clean Ru(0001), reaction C5H14NSi* + H2O → SiMe3(NMe2) + OH* at a full inhibitor layer of (dimethylamino)trimethylsilane (bound by SiMe3(NMe2) → SiC5H14N* + ½ H2; 1.9 per nm²), 1.57 nm² supercell by rev-vdW-DF2//r2SCAN+rVV10 (remark: r2SCAN+rVV10 missed its lab check on layers' densities and losses) -> activation barrier (from the adsorbed state) 0.94 eV, transition-state energy (relative to the separated reactants) 0.57 eV, reaction energy (from the separated reactants to the adsorbed products) -0.19 eV, reaction energy (from the separated reactants to the separated products) 0.68 eV, reaction energy (from the separated reactants to the separated products, with the surface annealed) 0.61 eV, desorption energy of the gaseous product 0.87 eV
isolated system of one neutral arsenic atom and one neutral technetium atom, in the lowest electronic state located by scalar-relativistic r2SCAN -> energy of the next electron configuration found above the lowest (1.6 Å apart) 0.42 eV, energy of the next electron configuration found above the lowest (1.8 Å apart) 0.01 eV, energy of the next electron configuration found above the lowest (2 Å apart) 0.09 eV, energy of the next electron configuration found above the lowest (2.2 Å apart) 0.30 eV
AlP in F-43m, As_P at the (111) intrinsic stacking fault, q = 0 by r2SCAN (VASP) (remark: not checked against measurements; no larger than its uncertainty) -> change in the fault energy per 1% of sites (of the P sites, estimated for a dilute random solution) 0.0 mJ/m²
a free-standing (110) film of 8 cation layers cut from zinc blende (F-43m) GaN, indexed on a 4.5 × 4.5 × 4.5 Å cell, bare by HSE06 on r2SCAN+rVV10 geometries (remark: not checked against measurements; the k-mesh can miss a band edge) -> ionisation energy (mean of both faces) 6.46 eV, electron affinity (mean of both faces) 3.65 eV, calculated band gap (counting any surface states) 2.81 eV
single lanthanum atom adsorbed on the silicon-terminated (001) face of LaSi2 in the ThSi2 structure, lowest-energy termination, no surface reconstruction by RPBE (remark: the same calculation in r2SCAN missed its lab check on pure metals' adatoms; no saddle was resolved above the path's highest minimum; the saddle point is unconfirmed; this ideal face wouldn't be stable in equilibrium) -> migration barrier (along the slower of two perpendicular surface axes) 0.43 eV, activation energy of diffusion, formation plus migration (along the slower of two perpendicular surface axes, stoichiometric crystal at 300 °C) 2.34 eV, migration barrier (along the faster of two perpendicular surface axes) 0.44 eV, activation energy of diffusion, formation plus migration (along the faster of two perpendicular surface axes, stoichiometric crystal at 300 °C) 2.35 eV
SiOCN glass (H atomic fraction 11%, model stoichiometry Si40O40N18C10H14), reaction Si-C + NH3 → Si-NH2 + H-C of one molecule with one Si-C bond, at one 1.98 Å bond picked for a low transition state and for a low product, with the attacked Si bonded to 2 O, 1 N and 1 C, and the leaving C to 2 H and 2 Si at angles of 97°, 109° and 140° to the bond, before the molecule comes by r2SCAN+rVV10 (remark: the glass is a bond-switching model) -> Bader charge of the attacked Si 3.04 e, Bader charge of the leaving C -1.33 e
CH3NC(CH3)NCH2_ad on the CoSi(100) facet terminated by both Co and Si and already bearing SiCl at a surface density of 6.8 nm⁻², surface cell area 1.17 nm² by rev-vdW-DF2 (remark: the layer rearranges into a higher form than its reference, and a lower one may exist; an adsorbed state may be short-lived; the layer has a lower arrangement that the search missed) -> shortest bond from adsorbate C to surface Si 1.95 Å, shortest bond from adsorbate N to surface Co 1.95 Å, shortest bond from adsorbate N to surface Si 1.85 Å, longest C-N bond length within the adsorbate 1.47 Å, C-C bond length within the adsorbate 1.49 Å
wurtzite Ga0.75Sc0.25N with 2.08% In on the cation sublattice, unstressed, disorder represented by a single Ga35Sc12InN48 quasirandom cell by PBEsol (remark: not checked against measurements) -> electromechanical coupling kt² 6.7 %
polar orthorhombic HfO2 (space group 29) with cation-site La at 6.25% and compensating O vacancies on 1.56% of the O sublattice, (111) film, -3% biaxial strain, Hf30La2O63 SQS cell, single domain, axis 1 = long axis, axis 3 ∥ P (fluorite reference) by r2SCAN+rVV10 -> clamped-ion piezoelectric constant e33 0.60 C/m², internal-strain part of the piezoelectric constant e33 -2.54 C/m², clamped-ion elastic constant C33 478 GPa
amorphous In-Ga-Zn oxide (In:Ga:Zn = 1:1:4), O atom (bonded to 4 Zn; 2.63 Å from the defect) at an O vacancy holding two H (charge 0; as two H on metals; the missing O was bonded to 1 In and 3 Zn; nearest metals Zn at 1.9 Å, Zn at 2.1 Å, Zn at 2.3 Å, In at 2.6 Å and Zn at 3.1 Å) by HSE06 on r2SCAN geometries (remark: such values missed their lab check; a learned potential made the glass; the sign means little, as η is near 1) -> quadrupole coupling C_Q of ¹⁷O -2.46 MHz
amorphous HfO2 with 6.7×10¹⁴ OH/cm², H2O adsorbed on a full inhibitor layer of hexanethiol (bound by HexSH + OH* → C6H13S* + H2O; 4.2 per nm²), 1.19 nm² supercell by r2SCAN+rVV10 (remark: one patch of a glass that a learned potential made) -> shortest distance from the molecule's O to the surface's Hf 2.42 Å, shortest distance from the molecule's H to the surface's O 2.18 Å, net Bader charge of the adsorbed molecule 0.01 e
elementary step WF5* + * → WF4* + F* on tetragonal WSi2(112) with Si termination by rev-vdW-DF2 (remark: this method puts whole depositions too far uphill) -> reaction energy (each species adsorbed separately) -0.78 eV
BeO in P6_3mc, I1 stacking fault on (0001), εzz = +3% (z ∥ plane normal), enthalpy at the corresponding fixed σzz by HSE06 on r2SCAN geometries -> step in an electron's potential energy across the fault (going towards the cation face) -0.095 eV
gas-phase ion-pair formation e⁻ + AlMe(OtBu) → Al(OtBu)⁺ + CH3⁻ + e⁻ by ωB97M-V//ωB97X-D3(BJ) (remark: not checked against measurements) -> thermochemical threshold energy at 0 K 9.79 eV
one sodium atom on an unsupported 1H-WSe2 monolayer with two neighbouring selenium vacancies on the upper side by RPBE on r2SCAN+rVV10 geometries (remark: the same calculation in r2SCAN+rVV10 missed its lab check) -> binding energy (at its deepest site, against the free atom, positive if bound) 1.54 eV, energy relative to the free atom (at the transition state for passing through) 4.49 eV, energy relative to an adatom on the pristine sheet (at its deepest site) -1.37 eV, energy relative to an adatom on the pristine sheet (at the transition state for passing through) 4.66 eV
SiO2/Si(001) system with nitrogen incorporation, Si atom (bonded to 1 O at 1.64 Å, 1 F at 1.66 Å and 2 Si at 2.33 Å; bonded to the added F; 1.3 Å into the Si from the interface) at a regular Si-Si bond with added F (charge +1; 1.2 Å into the Si from the interface) in a stack by HSE06 (remark: one small model of the interface) -> intrinsic-atomic-orbital (IAO) charge of Si (ground state) 1.06 e
N at the coincidence interface of Cu(111) with Ru(0001), one solute atom per 0.72 nm², matched at 13:12 surface cells, rotated by 16.1°, Ru strained by -2.7% and -2.7% by RPBE (remark: the same calculation in r2SCAN missed its lab check; an idealized interface, with no sites tried inside the Ru; the conductor would break within itself first) -> Rice-Wang change in the work of separation per solute atom (negative if embrittling) (solute on the Cu fracture surface) 1.06 eV
reactant complex of the gas-phase protolysis Co(acac)2 + N2H4 → Co(NH2NH)(acac) + Hacac, quartet; Hacac: acetylacetone (enol), acac: acetylacetonate by ωB97X-D3(BJ) -> H-O distance (bond that the reaction forms) 2.19 Å, H-O Mayer bond order (bond that the reaction forms) 0.03
Zn-site-doped InGaZnO4 (R3m, Hf/(Hf + Zn) = 6.25 at.%, N_Hf = 7.7×10²⁰ cm⁻³), crystalline, Ga and Zn in distinct layers, ordered neutral dopants, lattice constants fixed at pristine r2SCAN values, SOC neglected by r2SCAN (remark: not checked against measurements) -> number of free electrons per dopant 2
amorphous Ga-Zn oxide (Ga:Zn = 1:5), Zn atom (with a share of the trapped electrons; neighbours O at 2.00, 2.00 and 2.18 Å; nearest metal Zn at 2.41 Å; 2.6 Å from the defect) at interstitial H (charge -1; as a hydroxyl; nearest metals Zn at 2.5 Å, Zn at 2.5 Å, Zn at 2.6 Å, Zn at 2.6 Å and Zn at 3.1 Å) by r2SCAN (remark: not checked against measurements; a learned potential made the glass; metals trap two of the electrons, and in HSE06 such forms are almost never as stable as charge +1; includes a lasting rearrangement of the glass; without the cell's charged background, about 0.2 eV higher per unit of positive charge; with the core hole its sign may differ) -> initial-state Zn 1s binding-energy shift (relative to its element's mean in the defect-free film) 0.38 eV, initial-state Zn 1s binding-energy shift (relative to the same atom without the defect) 0.58 eV
CoO⁻ + F dissociation channel of electron attachment to an isolated CoOF molecule by ωB97M-V//ωB97X-D3(BJ) (remark: not checked against measurements; a ground state's spin is unsure) -> thermochemical threshold energy at 0 K 3.41 eV
bixbyite In2O3, Be-on-In substitution, indium site having 6 oxygen neighbours, mean distance 2.19 Å, excess of spin-up over spin-down worth 1 μB at charge 0 and 0 μB at charge -1 by DD-r2SCAN + one-dimensional multiphonon theory with HSE06 coupling (remark: the same atoms are lower as another defect; such values missed their lab check badly, and real capture can be far faster) -> direct multiphonon capture cross-section at 300 K (electron capture at charge 0) 1.5e-18 cm²
2,2,6,6-tetramethyl-3,5-heptanedione (enol) adsorbed on Si0.5Ge0.5(100)-(2×1), with one H on each dimer atom, coverage 0.41 per nm², reacted: C11H21O2 (with H from the surface, on Si) by ωB97M-V//r2SCAN+rVV10 (remark: not checked against measurements; one random arrangement of the alloy; other products may be lower) -> reactive adsorption energy from the gas (negative if exothermic) -1.67 eV
(111) face of silicon capped with fluorine atoms, reaction H2(g) + F* → H* + HF(g) (exchange with a surface group; the two bonds swap partners) at a surface Si atom, 1.15 nm² surface cell by rev-vdW-DF2//r2SCAN+rVV10 (remark: not checked against measurements) -> activation barrier (from the adsorbed state) 2.10 eV, transition-state energy (relative to the separated reactants) 2.06 eV, reverse barrier (from the adsorbed products) 1.36 eV